r²SCAN+rVV10 + harmonic transition-state theory on rescaled rev-vdW-DF2 geometries and vibrations run on inward migration of oxygen at the stepped (211) surface of rhodium, O coverage 5.6 nm⁻² (4 per cell), least strongly bound atom, lowest-energy subsurface site at depth ≤ 2.15 Å → lowest-energy site at depth 2.15–4.3 Å, others stay on the surface (remark: not checked against measurements; the slab may have a lower magnetic state) finished: log₁₀(k/s⁻¹) at 200 °C = -8.0, log₁₀(k/s⁻¹) at 300 °C = -4.3, log₁₀(k/s⁻¹) at 400 °C = -1.7
transition-state theory on r²SCAN+rVV10 run on vitreous AlN, reaction Al-N + H2S → Al-SH + H-N of one molecule with one Al-N bond, one reaction site selected for a low transition state, bond length 1.84 Å, 4 N on the attacked Al, 4 Al on the leaving N, angles to that bond at N of 87°, 119° and 125° (remark: not checked against measurements; a learned potential made the glass; other bonds change too; may be several orders of magnitude too high; the search is unsure in glasses with a metal; the attacked bond doesn't fully break; no tunnelling or back reaction) finished: log₁₀ k (k in s⁻¹, from the reactant complex, 25 °C) = 2.5, log₁₀ k_eff (effective rate per bond in s⁻¹, equilibrium with 1 bar gas, 25 °C) = -30.1